DFT results

TASK predicts that oxygen-vacancy–nitrogen complex near the interface of an amorphous HfO2 film on amorphous InGaZn4O7 (1.8 Å into the amorphous InGaZn4O7 from interface 1) (remark: one site in one model; a metastable level in HSE06; the same calculation in HSE06 missed its lab check) has an Et − Ev (0/-1), a-InGaZn4O7 of 1.23 eV.

TASK gives near-interfacial V_O defect containing 2 added H atoms, a-Al2O3 on a-InGaZn4O7 (0.7 Å into the amorphous Al2O3 from interface 1) (remark: one site in one model; one charge is only metastable; the same calculation in HSE06 missed its lab check) an Et − Ev (+1/0), a-InGaZn4O7 of -0.50 eV.